Simulation summary

Compound & Space group & Case & Method & Remark & Result \\
\hline
AuAl & P-6m2 & Sn substituting for Al, 1 in 12 & DFT (r2SCAN) & - & mean density of states in a window of roughly ±0.4 eV centred on E_F 0.265 states/eV per atom \\
O6 Sc3 Zr1 & No. 11 & - & TM & - & mean density of states in a window of roughly ±0.4 eV centred on E_F 0.105 states/eV per atom \\
Mg2ScZn & P4mm & Cd substituting for Zn, 1 in 8 & optB88-vdW & - & mean density of states in a window of roughly ±0.4 eV centred on E_F 0.710 states/eV per atom \\
Ge1 N1 Sc6 Sn1 & No. 216 & - & WC & - & mean density of states in a window of roughly ±0.4 eV centred on E_F 1.061 states/eV per atom \\
N1 Ti4 & No. 65 & neutral titanium-site vacancy (14-fold site), supercell size: 30 atoms & DFT (r2SCAN) & - & mean density of states in a window of roughly ±0.4 eV centred on E_F 0.836 states/eV per atom \\
B4 Fe10 Ga1 Ge1 & No. 97 & - & DFT-PBEsol & - & mean density of states in a window of roughly ±0.4 eV centred on E_F 0.883 states/eV per atom; near-E_F spin polarization -42.38 %; highest spin moment of any atom 2.061 Bohr magnetons; energy relative to the composition-weighted average of Fe5B2Ga and Fe5B2Ge in their I4/mcm forms -0.409 meV per atom \\
Sn7Ge2Si7 & P2 & neutral Sn-on-Ge antisite, 32-atom cell & r²SCAN+rVV10 & - & mean density of states in a window of roughly ±0.4 eV centred on E_F 0.034 states/eV per atom \\
Al5 Mo1 & No. 15 & silver-on-aluminum substitution (next to 10 Al and 2 Mo), 1 in every 30 substituted & HISS+SOC & - & mean density of states in a window of roughly ±0.4 eV centred on E_F 0.142 states/eV per atom \\
Co1 La2 & No. 166 & - & SOGGA & - & mean density of states in a window of roughly ±0.4 eV centred on E_F 0.943 states/eV per atom \\
B1 Se1 Ta1 & No. 166 & - & OFR2 & - & mean density of states in a window of roughly ±0.4 eV centred on E_F 0.197 states/eV per atom \\
As1 Sb3 Sc6 Se2 & No. 12 & neutral scandium-site vacancy (site 2 of 2), supercell size: 36 atoms & hybrid DFT (HSE06) & - & mean density of states in a window of roughly ±0.4 eV centred on E_F 0.208 states/eV per atom \\
S3 Sn2 Te1 & No. 1 & chlorine-on-tellurium substitution (site 1 of 2), 1 in every 4 substituted & DFT (r2SCAN) & - & mean density of states in a window of roughly ±0.4 eV centred on E_F 0.198 states/eV per atom \\
Hf1 Se6 Te2 Zr3 & No. 156 & bismuth-on-selenium substitution (site 2 of 6), 1 in every 18 substituted & r²SCAN+D3(BJ) & - & mean density of states in a window of roughly ±0.4 eV centred on E_F 0.238 states/eV per atom \\
Au1 Ca1 Ge1 Y1 & No. 216 & silicon-on-germanium substitution, 1 in every 8 substituted & DFT (r2SCAN) & - & mean density of states in a window of roughly ±0.4 eV centred on E_F 0.305 states/eV per atom \\
Ge2 Hf6 Pt1 & No. 157 & silver-on-platinum substitution, 1 in every 6 substituted & DFT (LDA) & - & mean density of states in a window of roughly ±0.4 eV centred on E_F 0.883 states/eV per atom \\
La2 Pd5 Zn2 & No. 123 & strontium-on-lanthanum substitution (16-fold site), 1 in every 8 substituted & SG4 & - & mean density of states in a window of roughly ±0.4 eV centred on E_F 0.399 states/eV per atom \\
tetragonal Mo5Si3 & - & antimony-on-silicon substitution (next to 8 Mo and 2 Si), 1 in every 18 substituted & hybrid DFT (HSE06) & - & mean density of states in a window of roughly ±0.4 eV centred on E_F 0.499 states/eV per atom \\
Au1 C3 Co3 Pd2 Y6 & No. 12 & - & DFT (r2SCAN) & - & mean density of states in a window of roughly ±0.4 eV centred on E_F 0.457 states/eV per atom; energy relative to the composition-weighted average of Y2CoPdC and Y2CoAuC in their P4/mmm forms -1.355 meV per atom \\
Ba4 S2 Sb1 & No. 11 & - & BEEF-vdW & - & mean density of states in a window of roughly ±0.4 eV centred on E_F 0.565 states/eV per atom \\
Al8 La1 Mn4 & No. 139 & neutral manganese interstitial, supercell size: 26 atoms & hybrid DFT (HSE06) & not the ground state & mean density of states in a window of roughly ±0.4 eV centred on E_F 0.369 states/eV per atom; near-E_F spin polarization -34.20 %; total magnetic moment per cell 28.27 Bohr magnetons; highest spin moment of any atom 3.675 Bohr magnetons \\
Hf1 In1 Sc2 & No. 123 & zirconium-on-scandium substitution, 1 in every 16 substituted & DFT (r2SCAN) & - & mean density of states in a window of roughly ±0.4 eV centred on E_F 0.928 states/eV per atom \\
Al4 Co1 Ti1 & No. 38 & neutral cobalt-site vacancy, supercell size: 36 atoms & hybrid DFT (HSE06) & - & mean density of states in a window of roughly ±0.4 eV centred on E_F 0.392 states/eV per atom \\
Cu1 Rh3 Y2 & No. 166 & - & hybrid DFT (HSE06) & - & mean density of states in a window of roughly ±0.4 eV centred on E_F 0.551 states/eV per atom; Voigt–Reuss–Hill shear modulus 44.09 GPa; Young's modulus (Voigt–Reuss–Hill average) 120.0 GPa; elastic tensor component C11 215.8 GPa; elastic tensor component C12 109.3 GPa; elastic tensor component C13 101.8 GPa \\
Hf2 Si4 Ta3 & No. 14 & neutral silicon-site vacancy (next to 3 Hf, 1 Si and 5 Ta), supercell size: 36 atoms & DFT-PBEsol & - & mean density of states in a window of roughly ±0.4 eV centred on E_F 0.309 states/eV per atom \\